formula	symmetry	case	functional	result
YScIn₂N₄	P4/mmm, no. 123	(001) in-plane biaxial strain of +3.6%	rSCAN	total energy per atom referenced to zero strain 30.31 meV/atom; direction-averaged in-plane stress σip (positive for tension) 9.455 GPa
TiSnPtS₆	P3m1, no. 156	strained +5.4% in shear between [11̄00] and [112̄0]	r²SCAN+D3(BJ)	total energy per atom referenced to zero strain 11.19 meV/atom; shearing stress 3.234 GPa
scheelite-type barium molybdate	I4₁/a, no. 88	uniaxially strained by +0.8% along [100]	SevenNet-0 (machine-learned potential)	total energy per atom referenced to zero strain 0.158 meV/atom; tension-positive uniaxial stress 0.367 GPa
rutile germanium dioxide	P4₂/mnm, no. 136	uniaxially strained by +2% along [110]	r²SCAN-L	total energy per atom referenced to zero strain 4.249 meV/atom; tension-positive uniaxial stress 7.780 GPa
wurtzite boron phosphide	-	(101̄0) in-plane biaxial strain of +1.5%	r²SCAN+D3(BJ)	total energy per atom referenced to zero strain 7.269 meV/atom; direction-averaged in-plane stress σip (positive for tension) 6.746 GPa
In4P3Sb	Amm2	+0.75% biaxial strain in the (100) plane	GFN1-xTB (tight binding)	total energy per atom referenced to zero strain 0.912 meV/atom; direction-averaged in-plane stress σip (positive for tension) 0.716 GPa
Cs₂RbTlCl₄	I4/mmm, no. 139	uniaxially strained by +1% along [001]	PBEsol	total energy per atom referenced to zero strain 0.324 meV/atom; tension-positive uniaxial stress 0.331 GPa
Bi₂Sb₂SSeTe₄	Cm, no. 8	uniaxially strained by -1% along [001]	optPBE-vdW	total energy per atom referenced to zero strain 0.503 meV/atom; tension-positive uniaxial stress -0.489 GPa